DFT results

Ba2ZrTiO6 (space group P4/mmm), uniaxial [110] strain of +1% / DFT (LDA) / average lateral strain -0.245 %
MgCdZn2O4 (space group P3m1), uniaxial [11-20] strain of +2% / DFT-PBE / average lateral strain -0.698 %
Ga4Te2SeS (space group P3m1), uniaxial [11-20] strain of -0.8% / PBE+D3(BJ) / average lateral strain 0.203 %
NbVO4 (space group I41md), uniaxial [001] strain of -4.5% / DFT-PBEsol / average lateral strain 1.313 %
Tl2CdSnTe4 (space group I-42m), uniaxial [110] strain of +0.75% / DFT-PBE / average lateral strain -0.171 %
CdMnSe2 (space group R-3m), uniaxial [0001] strain of -0.75% / DFT-PBE / average lateral strain 0.245 %
Ba2FeTaO6 (barium iron tantalate) (space group P4/mmm), uniaxial [110] strain of -3% / DFT-r2SCAN (remark: not the ground state) / average lateral strain 0.959 %
SrCo2P2 (space group I4/mmm), uniaxial [001] strain of +0.8% / DFT-PBEsol (remark: doubtful) / average lateral strain -0.279 %
Cr4MnFeB4 (space group P4/m), uniaxial [001] strain of +0.75% / DFT-PBEsol / average lateral strain -0.212 %
Ti4NbN5 (space group R-3m), uniaxial [0001] strain of -0.8% / DFT-PBEsol / average lateral strain 0.257 %
ZnS (zinc sulfide) (space group P63mc), uniaxial [0001] strain of +0.75% / DFT-PBEsol / average lateral strain -0.143 %
In2AlAs3 (space group I-4m2), uniaxial [110] strain of -1% / DFT-r2SCAN / average lateral strain 0.349 %
Ti2Ta2Co5Ni (space group P4mm), uniaxial [001] strain of +1% / DFT-PBEsol / average lateral strain -0.341 %
chalcopyrite CuInS2 (space group I-42d), -0.75% uniaxial strain along [110] / DFT-PBEsol / average lateral strain 0.255 %
ordered W0.25Mo0.75N (space group P-3m1), uniaxial [1-100] strain of +1% / DFT (LDA) / average lateral strain -0.259 %
ordered In0.25Ga0.75Se (space group P3m1), uniaxial [11-20] strain of -2.4% / PBE+D3(BJ) / average lateral strain 0.573 %
MnFeNi6 (space group P4/mmm), uniaxial [001] strain of -0.8% / DFT-PBE / average lateral strain 0.292 %
Ta2MoCo9 (space group R-3m), uniaxial [0001] strain of +0.8% / DFT-PBEsol / average lateral strain -0.183 %
PbSi5Ge6 (space group P3m1), -1% uniaxial strain along [0001] / DFT-PBE / average lateral strain 0.234 %
SrIn2 (space group P63/mmc), +2% uniaxial strain along [1-100] / DFT-PBE / average lateral strain -0.505 %
ordered WS1.5Se0.5 (space group P3m1), uniaxial [11-20] strain of +2% / PBE+D3(BJ) / average lateral strain -0.341 %
ReCl6 (rhenium hexachloride) (space group R-3), uniaxial [0001] strain of -3% / r²SCAN+rVV10 / average lateral strain 0.681 %
In2Ga2Sb3P (space group R3m), uniaxial [11-20] strain of +1.5% / DFT-PBE / average lateral strain -0.513 %
HfMn6Sn6 (space group P6/mmm), +1.5% uniaxial strain along [0001] / DFT-PBEsol / average lateral strain -0.245 %
ordered Hf0.5Zr0.5O2 (space group P-4m2), uniaxial [110] strain of +2% / DFT-PBEsol / average lateral strain -0.367 %
Ni2P (dinickel phosphide) (space group P-62m), uniaxial [0001] strain of -3.6% / DFT-PBE / average lateral strain 1.321 %
MoSTe (space group R3m), uniaxial [1-100] strain of +1% / r²SCAN+D3(BJ) / average lateral strain -0.233 %
TiNbAlC (space group P-3m1), uniaxial [0001] strain of +3.6% / DFT-r2SCAN / average lateral strain -0.658 %
Ti3VO8 (space group P-4m2), +0.8% uniaxial strain along [001] / DFT-PBE / average lateral strain -0.234 %
LuNi2B2C (lutetium nickel borocarbide) (space group I4/mmm), uniaxial [110] strain of +1.5% / DFT-PBEsol / average lateral strain -0.377 %
Ru2Co2NiSi10 (space group R3m), +1.5% uniaxial strain along [0001] / DFT-PBE / average lateral strain -0.449 %
Ca2H3PO6 (space group P-62m), uniaxial [0001] strain of +2.4% / DFT-r2SCAN / average lateral strain -0.409 %